An atomically thin sheet of ordered GaTe<sub>0.5</sub>Se<sub>0.5</sub> (P3m1) (1-layer slab) was studied in r2SCAN meta-GGA (remark: doubtful), where its electron affinity (EA) equals 4.03 eV. Within PBEsol+D3(BJ), a (110) film of SiO2 (about 12 Å thick) is found to have an electron affinity (EA) of 3.84 eV. Within HSE06@PBE, the (110) surface of zinc-blende GaN (F-43m) (9.6 Å film) is found to have an electron affinity (EA) of 4.03 eV. Experiment gives GaN (P63mc) an electron affinity of 4.1 eV. Within PBE+rVV10L, the (110) surface of NaLaO2 (I41/amd) (10.2 Å film) is found to have an electron affinity (EA) of 1.79 eV. Within DFT-LDA, an atomically thin sheet of rhombohedral MoS<sub>2</sub> (1-layer slab) is found to have an electron affinity (EA) of 4.30 eV. Measurements on MoS2 (P63/mmc) find an electron affinity of 4 eV. An atomically thin sheet of WSeTe (P-3m1) (4-layer) was studied in HSE06@PBE, where its electron affinity (EA) equals 3.17 eV. Within revTPSS, a sheet of Ge4STe2Se is found to have an electron affinity (EA) of 3.26 eV. A (11-20) slab of MgHgZnTe<sub>3</sub> (P3m1) (4.5 Å thick) was studied in r2SCAN meta-GGA, where its electron affinity (EA) equals 3.24 eV. Within DFT (PBEsol), a (010) slab of LaCN<sub>2</sub>Cl (P2<sub>1</sub>/m) (6.0 Å thick) is found to have an electron affinity (EA) of 2.81 eV. Within PBE+D3, the (100) surface of Al3PAs2 (I-4m2) (4.0 Å film) is found to have an electron affinity (EA) of 3.74 eV. Within DFT (PBEsol), the (11-20) surface of In3AlP4 (P3m1) (10.2 Å film) is found to have an electron affinity (EA) of 3.92 eV. A (11-20) slab of In<sub>2</sub>GaAsSb<sub>2</sub> (P3m1) (9.0 Å thick) was studied in HSE06 hybrid DFT, where its electron affinity (EA) equals 3.75 eV. A (010) slab of RbBSe<sub>3</sub> (P2<sub>1</sub>/c) (6.1 Å thick) was studied in DFT (PBE), where its electron affinity (EA) equals 1.90 eV. A (10-10) slab of Zn<sub>3</sub>SSe<sub>2</sub> (P6<sub>3</sub>mc) (3.4 Å thick) was studied in RPBE, where its electron affinity (EA) equals 3.24 eV. Within DFT (PBE), a (001) slab of TiO<sub>2</sub> (Pnma) (9.0 Å thick) is found to have an electron affinity (EA) of 3.93 eV. Experimentally, TiO2 (phase not stated) has an electron affinity of 4.1 eV. An atomically thin sheet of SnZnSe<sub>2</sub> (R3m) (1-layer slab) was studied in PBE+D3(BJ) (remark: doubtful), where its electron affinity (EA) equals 3.96 eV. Within r2SCAN meta-GGA, a (010) slab of InGa<sub>4</sub>AlN<sub>6</sub> (Cm) (14.7 Å thick) is found to have an electron affinity (EA) of 4.10 eV. Within PBE+D3(BJ), an atomically thin sheet of Sb<sub>2</sub>S<sub>3</sub> (R-3m) (2-layer) is found to have an electron affinity (EA) of 5.11 eV. Within HSE03, the (010) surface of SnO2 (Pbca) (9.7 Å film) is found to have an electron affinity (EA) of 6.20 eV. In experiments on SnO2 (P42/mnm), the electron affinity is 5 eV. A (0001) slab of corundum-type In<sub>2</sub>O<sub>3</sub> (7.3 Å thick) was studied in DFT-LDA, where its electron affinity (EA) equals 5.59 eV. Experimentally, In2O3 (Ia-3) has an electron affinity of 4.5 eV. A thin (001)-oriented layer of TeO<sub>2</sub> (thickness t ≈ 9 Å) was studied in DFT (PBEsol), where its electron affinity (EA) equals 2.90 eV. The (11-20) surface of MgZnO2 (R3m) (4.9 Å film) was studied in HSE06 hybrid DFT, where its electron affinity (EA) equals 2.92 eV. A (100) slab of CsMoFeP<sub>2</sub> (I-4m2) (3.9 Å thick) was studied in DFT (PBE) (remark: doubtful), where its electron affinity (EA) equals 3.72 eV. A (010) slab of Ag<sub>2</sub>S (Cmcm) (14.8 Å thick) was studied in HSE06@PBE, where its electron affinity (EA) equals 4.07 eV. In the lab, Ag2S (P21/c) shows an electron affinity of 3.66 eV.